Computed values

PBEsol ΔSCF on r2SCAN+rVV10 geometries run on bare monoclinic HfO2(-111), surface Hf atom (bonded to 6 O, and to I of the adsorbate; 1.3 Å below the adsorbate-free surface's top heavy atom) beside reacted HI (split into I (on Hf) and H (on O)), coverage 0.76 per nm² (remark: its lab check passed, but had no case like this; other products may be lower; less sure for a transition metal in a compound) finished: core-level Hf 4f7/2 binding-energy shift (relative to the substrate's own line) = 0.01 eV